ordered Mo0.5W0.5S2 (P-6m2), neutral interstitial molybdenum, under -1% of biaxial strain in the (0001) plane, 24-atom cell by rev-vdW-DF2 (remark: doubtful) => M_tot per cell 0.343 Bohr magnetons, maximum spin magnetic moment on a single atom 0.169 Bohr magnetons
GeSiN2O (P21), substitutional boron on the silicon site, 1 in 6 by DFT-PBEsol => M_tot per cell 1 Bohr magnetons, maximum spin magnetic moment on a single atom 0.218 Bohr magnetons
MoN (P63/mmc), under -1% of biaxial strain in the (0001) plane by DFT-PBE => lattice constant a 2.827 Å, length of lattice vector c 11.48 Å
In2S3 (R-3), (11-20)-oriented surface, 6.5 Å film by PET-OMAD-S+D3(BJ) (machine-learned potential) => surface energy per unit area 0.61 J m⁻²
alpha-cristobalite GeO2 (P41212), (001)-oriented surface, 5.5 Å film by DFT-PBE => EA 5.99 eV
TaNbO5 (Pmn21), N substituting for O (next to 2 Ta), 10% N by DFT-r2SCAN => computed energy separation between the highest filled and lowest empty states 0.000 eV
BSb, Ge substituting for B in a sheet, 1 in 16 by DFT-PBEsol => EA 4.65 eV
SnGeSi10 (Pm) by DFT-PBEsol => polycrystalline P-wave velocity 7.193 km s⁻¹, shear sound speed (polycrystalline) 4.237 km s⁻¹, Θ_D (elastic) 504.2 K
TiPtSe4 (P-3m1), neutral titanium vacancy, 24-atom cell by PBE+D3(BJ) => N(E) within ~0.4 eV of E_F 0.387 states/eV per atom
Li4Ag2InBi (R3m), (11-20) surface, 11.6 Å film by r2SCAN+SOC => N(E) within ~0.2 eV of E_F 0.272 states/eV per atom
HfMoP2 (Imm2), (010)-oriented surface, 5.1 Å film by DFT-PBE => electron work function 4.33 eV
β-Ag2Te (P21/c), (010) surface, 4.5 Å film by r2SCAN+D4 (remark: doubtful: it includes the strain energy of another functional's geometry) => surface energy per unit area 0.44 J m⁻²
C38-type MnAlGe, (100)-oriented surface, 5.8 Å film by DFT-PBEsol => N(E) within ~0.2 eV of E_F 0.796 states/eV per atom, DOS spin polarization near E_F -22.89 %, maximum spin magnetic moment on a single atom 2.414 Bohr magnetons
AuGa (Pnma), (001) surface, 6.5 Å film by optB88-vdW => electron work function 4.31 eV
PbSnSTe (Pmmn), (100)-oriented surface, 6.5 Å film by DFT-PBE => computed electronic band gap 0.00 eV
B2 TiRu (Pm-3m), (110)-oriented surface, 8.6 Å film by DFT-PBEsol => N(E) within ~0.2 eV of E_F 0.705 states/eV per atom
β-Sn3N4, (0001)-oriented surface, 5.2 Å film by HSE06@PBE => EA 5.48 eV
hcp Fe (P63/mmc) by DFT-PBEsol => N(E) within ~0.2 eV of E_F 1.202 states/eV per atom, Fermi velocity averaged over the Fermi surface 3.758 10⁵ m/s
Ta2S5 (Pmmn) by DFT-PBE => computed largest spacing between adjacent energy levels near the Fermi level 0.714 eV, computed energy separation between the highest filled and lowest empty states 0.714 eV
CdTe, (110) film, about 9 Å thick by HSE06@PBE => ionization potential (IP) 5.68 eV
ScCoSn (Fmmm) by DFT-PBE => N(E) within ~0.4 eV of E_F 0.993 states/eV per atom, DOS spin polarization near E_F 7.99 %, maximum spin magnetic moment on a single atom 0.104 Bohr magnetons
Sc2Pb, thin film exposing the (10-10) face, about 9 Å thick, with Y for the outermost Sc by DFT-PBEsol => N(E) within ~0.2 eV of E_F 1.543 states/eV per atom
NbWMo (Fmm2), (100)-oriented surface, 8.0 Å film by DFT (LDA) => computed electronic band gap 0.00 eV
CuCrS2 (R3m), (11-20)-oriented surface, 6.9 Å film by DFT-PBEsol => maximum spin magnetic moment on a single atom 2.599 Bohr magnetons
InAlAsSb (R3m), substitutional phosphorus on the arsenic site, 1 in 7 by DFT-PBEsol => substitution energy E_sub 0.05 eV
α-Ga2O3, (0001)-oriented surface, 6.7 Å film by DFT-r2SCAN => surface energy per unit area 1.19 J m⁻²
VPtSi (F-43m) by DFT-PBEsol => lattice constant a 5.759 Å
PdNiSi2 (P21/m), (010)-oriented surface, 6.8 Å film by DFT-PBEsol => surface energy per unit area 1.83 J m⁻²
Ni2GaSb (Pmn21), (100) surface, 5.4 Å film by DFT (LDA) => electron work function 4.82 eV
CaIn2 (P63/mmc), substitutional strontium on the calcium site, 1 in 12 by DFT-PBE => N(E) within ~0.4 eV of E_F 0.205 states/eV per atom
α-SnO (P4/nmm), neutral H interstitial, under -0.75% of biaxial strain in the (001) plane, 32-atom cell, O-rich by rVV10 (remark: doubtful: it includes the strain energy of another functional's geometry) => E_form 1.43 eV
4Ha-NbSe2 by DFT-r2SCAN (remark: doubtful) => N(E) within ~0.4 eV of E_F 0.689 states/eV per atom